DFT results

Within Boltzmann equation in r²SCAN+U, spinel magnesium chromite (temperature: 600) (remark: without scattering by spins) is found to have a mean lattice thermal conductivity in r2SCAN+U at 600 K of 24.1 W/(m K), a lattice thermal conductivity in its worst direction at 600 K by the Boltzmann equation in r2SCAN+U of 24.06 W/(m K) and a ratio of the best direction's lattice thermal conductivity to the worst's at 600 K by the Boltzmann equation in r2SCAN+U of 1.00.